{"formula": "Rb3KLi2Bi2", "sg": "P3m1", "xc": "r2SCAN+rVV10", "E_hull [meV per atom]": 46, "E_coh [eV per atom]": 1.97, "calculated density [g/cm^3]": 3.95, "DFT+SOC formation energy [eV per atom]": -0.493}